Computed values

binary-encounter-Bethe (BEB) theory on Hartree-Fock orbitals with an ωB97M-V threshold predicts that gaseous Mg(tBu)2 (name: bis(tert-butyl)magnesium) (remark: not checked against measurements) has an electron-impact ionization rate constant (Maxwellian EEDF, T_e = 2 eV) of 1.1e-15 m³/s, an electron-impact ionization rate constant (Maxwellian EEDF, T_e = 3 eV) of 6.9e-15 m³/s, an electron-impact ionization rate constant (Maxwellian EEDF, T_e = 5 eV) of 3.8e-14 m³/s and an electron-impact ionization rate constant (Maxwellian EEDF, T_e = 10 eV) of 1.8e-13 m³/s. binary-encounter-Bethe (BEB) theory on G0W0 levels//ωB97X-D3(BJ) gives gaseous SiHMeCl (name: chlorohydrido(methyl)silicon) (remark: not checked against measurements) an electron-impact ionization rate constant (Maxwellian EEDF, T_e = 2 eV) of 3.4e-16 m³/s, an electron-impact ionization rate constant (Maxwellian EEDF, T_e = 3 eV) of 2.5e-15 m³/s, an electron-impact ionization rate constant (Maxwellian EEDF, T_e = 5 eV) of 1.6e-14 m³/s and an electron-impact ionization rate constant (Maxwellian EEDF, T_e = 10 eV) of 7.9e-14 m³/s. binary-encounter-Bethe (BEB) theory on G0W0 levels//ωB97X-D3(BJ) predicts that gaseous SiH3Br (name: bromosilane) (remark: not checked against measurements) has an electron-impact ionization rate constant (Maxwellian EEDF, T_e = 2 eV) of 2.1e-16 m³/s, an electron-impact ionization rate constant (Maxwellian EEDF, T_e = 3 eV) of 1.9e-15 m³/s, an electron-impact ionization rate constant (Maxwellian EEDF, T_e = 5 eV) of 1.3e-14 m³/s and an electron-impact ionization rate constant (Maxwellian EEDF, T_e = 10 eV) of 6.8e-14 m³/s. binary-encounter-Bethe (BEB) theory on G0W0 levels//ωB97X-D3(BJ) gives gaseous Ge(O)H (name: hydridooxogermanium) (remark: not checked against measurements) an electron-impact ionization rate constant (Maxwellian EEDF, T_e = 2 eV) of 1.6e-16 m³/s, an electron-impact ionization rate constant (Maxwellian EEDF, T_e = 3 eV) of 1.3e-15 m³/s, an electron-impact ionization rate constant (Maxwellian EEDF, T_e = 5 eV) of 8.4e-15 m³/s and an electron-impact ionization rate constant (Maxwellian EEDF, T_e = 10 eV) of 4.2e-14 m³/s.